Computed values

| Formula | Space group | Method | E_form [eV/atom] |
|---|---|---|---|
| Ti2ReNi9 | R-3m | r2SCAN | -0.3 |
| Cs2LiVCl6 | P-3m1 | r²SCAN+U+rVV10 | -2.0 |